Ti(CH3CH(CH3)O)(NH3) adsorbate on the (N,Ti)-terminated TiN(100) slab | rev-vdW-DF2 | internal Ti-N bond length of the adsorbate 2.21 Å